Simulation summary

parallel MoSi2N4 bilayer sliding from AbBcBbA BcCaCcB to AbBcBbA CaAbAaC stacking, out-of-plane pressure of 1 GPa, stacking labeled bottom to top, anions in uppercase
functional: r2SCAN+rVV10
remark: not checked against measurements
monolayer 2D elastic constant C11: 579.1 N/m
monolayer 2D elastic constant C12: 167.3 N/m